Computed values

crystal; space group; system; observed; functional; remark; bulk modulus B0 [GPa]
monoclinic KLu2NbO6; P21/c; -; -; MACE-MPA-0 (machine-learned potential); -; 96
orthorhombic ZrPtAu7; Imm2; -; -; DFT-PBEsol; -; 174
ZrTa2SiC4; P3m1; -; -; PET-MAD-S 1.6 (machine-learned potential); -; 190
tetragonal Ir2Ni4In2C; P4/mmm; -; -; MACE-MPA-0 (machine-learned potential); -; 174
rhombohedral TaS2; R3m; under 6 GPa; -; HSE06+D3(BJ); -; 103
rhombohedral Ba6Pt5O15; R32; -; -; SevenNet-0 (machine-learned potential); -; 80
rhombohedral LiCoSi2O6; R3; -; -; CHGNet 0.3.0 (machine-learned potential); -; 197
tetragonal La3Mn2N3P2; I4/mmm; -; -; MACE-MPA-0 (machine-learned potential); -; 152
cubic Li2PtIn; F-43m; -; -; DFT-r2SCAN; -; 78
tetragonal ZnSc2GeN4; I-42m; cell parameters taken from ZnIn2GeN4; -; DFT-PBEsol; -; 132
MgTaOs2; P4/mmm; -; -; SevenNet-0 (machine-learned potential); doubtful: it relaxed to a cell whose proportions differ from the given one's by over 8%; 176
MoMnGaC; P-3m1; -; -; DFT-r2SCAN; -; 171
Cr3C; Pnma; -; -; DFT-PBEsol; -; 316
rhombohedral Nb5Re2; R-3m; -; -; PET-OMat-S (machine-learned potential); -; 222
cubic Zr3Ge; Pm-3n; -; -; PET-OMat-S (machine-learned potential); -; 98
orthorhombic CaZn2O3; Immm; cell parameters taken from SrZn2O3; -; SevenNet-0 (machine-learned potential); -; 89
tetragonal Rh3Zn2In; P4/mmm; -; -; DFT-HSE06; -; 181
orthorhombic Al2NP; Pmn21; -; -; PET-OMAD-S (machine-learned potential); -; 118
tetragonal LiCd2GaS4; I-4; -; -; DFT-PBEsol; -; 53
orthorhombic BaAg2ZnSi; Imm2; -; -; DFT-PBEsol; -; 63
trigonal Fr2HfH6; P-3m1; -; -; PET-MAD-S 1.6 (machine-learned potential); -; 11
tetragonal MoIrRh3Ni3; P-4m2; -; -; MACE-MPA-0 (machine-learned potential); -; 252
tetragonal Lu4FeZn3; P4/mmm; -; -; DFT-PBEsol; -; 83
tetragonal PtPd2Ga; P4/mmm; -; -; PET-OMat-S (machine-learned potential); -; 175
hexagonal Mg2RhAl; P63/mmc; -; -; DFT-HSE06; -; 89
FeCo3Pd; Imm2; -; -; MACE-MPA-0 (machine-learned potential); -; 159
InAl4P4As; Imm2; -; -; GFN1-xTB (tight binding); -; 69
Nb3Mo3Ni2; P4mm; -; -; DFT-PBEsol; -; 219
rhombohedral TiNbCo4; R3m; -; -; PET-OMat-S (machine-learned potential); -; 195
tetragonal V4Fe2NiPtSn4; I-4; cell parameters taken from Nb4Fe2NiPtSn4; -; MACE-MPA-0 (machine-learned potential); -; 93
cubic MnS; Fm-3m; -; bulk modulus 81 GPa (alabandite, XRD under pressure); DFT-HSE06; not the ground state; 86
rhombohedral SnSiO3; R3m; -; -; BLYP+D3(BJ); doubtful; 202